Calculated properties

TaWMo2P4 (space group Pmm2) (-1.6% biaxial strain in the (001) plane) was studied in MS2, where its density of states within about 0.2 eV of the Fermi energy equals 0.369 states/eV per atom.
rhombohedral Hf5C2N3 (space group R-3m) (-1.2% equibiaxial strain in (0001)) was studied in LAK, where its density of states within about 0.2 eV of the Fermi energy equals 0.213 states/eV per atom.
Within PBE, orthorhombic HfTaNbZrO8 (space group Cmm2) is found to have a cell volume per atom of 12.5 Å³ per atom.
GeSiO4 (space group Cmmm) (+2% uniaxial strain along [010]) was studied in rigid-ion Morse (force field), where its cell volume per atom equals 9.0 Å³ per atom.